Simulation summary

When manganese segregated at the Ru(0001)∥Ta-terminated WC-type TaN(0001) coincidence interface (1 solute per 1.01 nm², 16:13 surface unit cell match, twist angle 13.9°, TaN strain 2.2% and 2.2%) is calculated with r²SCAN (remark: not checked against measurements; an idealized interface, with no sites tried inside the TaN; the host has moments that may be an artifact; the conductor would break within itself first), the free-surface segregation energy from a substitutional site in bulk Ru (negative if bound) (solute on the TaN fracture surface) is -0.28 eV. We ran r²SCAN on Co at the (11-21)[1-100] symmetric tilt grain boundary in hcp Ru (one solute atom per 0.84 nm²) (remark: not checked against measurements; the host has moments that may be an artifact) and found that its free-surface segregation energy from a substitutional site in bulk Ru (negative if bound) (solute at its most stable site on either fracture surface) is -0.92 eV. When Si at the coincidence interface of Ru(0001) with Si-terminated 3C-SiC(111) (1 solute per 0.76 nm², 4:3 surface unit cell match, twist angle 30°, SiC strain 1.4% and 1.4%) is calculated with r²SCAN (remark: not checked against measurements; an idealized interface, with no sites tried inside the SiC; includes a transfer of charge that parted faces wouldn't have), the free-surface segregation energy from a substitutional site in bulk Ru (negative if bound) (solute on the SiC fracture surface) is -0.43 eV. We ran r²SCAN on tantalum at the coincidence-lattice interface between the (0001) face of Ru and the (001) face of TiN (1 solute per 1.01 nm², 16:11 surface unit cell match, twist angle 4.3°, TiN strain 3.1% and -0.2%) (remark: not checked against measurements; an idealized interface, with no sites tried inside the TiN) and found that its free-surface segregation energy from a substitutional site in bulk Ru (negative if bound) (solute on the Ru fracture surface) is -0.53 eV. We ran r²SCAN on W at the coincidence interface of Ru(0001) with bcc Ta(110) (one solute atom per 0.76 nm², matched at 6:5 surface cells, rotated by 19.5°, Ta strained by 0.2% and -1.8%) (remark: not checked against measurements; an idealized interface, with no sites tried inside the Ta; the conductor would break within itself first) and found that its free-surface segregation energy from a substitutional site in bulk Ru (negative if bound) (solute on the Ta fracture surface) is 2.09 eV. When interfacial Cu in the Ru(0001)/Ti(0001) coincidence cell (A = 1.01 nm² per solute, coincidence lattice of 16:13 surface meshes, azimuthal rotation 13.9°, Ti strained by 2.2% and 2.2%) is calculated with r²SCAN (remark: not checked against measurements; an idealized interface, with no sites tried inside the Ti; the conductor would break within itself first), the free-surface segregation energy from a substitutional site in bulk Ru (negative if bound) (solute on the Ti fracture surface) is -0.58 eV. When tantalum at the coincidence-lattice interface between Ru(0001) and the O-terminated (0001) face of α-quartz SiO2 (1 solute per 0.82 nm², 13:4 surface unit cell match, twist angle 13.9°, SiO2 strain -0.9% and -0.9%) is calculated with r²SCAN (remark: not checked against measurements; an idealized interface, with no sites tried inside the SiO2; a lower, rearranged form isn't counted; the fracture surfaces are metastable; the bare oxygen-rich face may have a lower form), the free-surface segregation energy from a substitutional site in bulk Ru (negative if bound) (solute on the Ru fracture surface) is -0.43 eV.